| Formula | Symmetry | Case | Functional | Remark | Highest zone-center phonon frequency [cm⁻¹] | observed |
|---|---|---|---|---|---|---|
| α-bismuth ferrite | - | 2.5 GPa | GGA-PBEsol | without LO-TO splitting | 575 | BiFeO3 (R3c) at ambient pressure: highest zone-centre phonon = 598.84 cm⁻¹ (E mode, highest Raman-active mode) |
| Ru-Ni-Cu compound RuNi<sub>2</sub>Cu | Cmmm, orthorhombic | - | MACE-MPA-0 (machine-learned potential) | without LO-TO splitting | 242 | - |
| Pt-In compound PtIn<sub>2</sub> | Fm-3m, cubic | 3 GPa | GGA-PBEsol | without LO-TO splitting | 149 | - |
| cadmium mercury magnesium selenide (CdHgMg<sub>2</sub>Se<sub>4</sub>) | Pmm2, orthorhombic | - | GGA-PBE | without LO-TO splitting | 268 | - |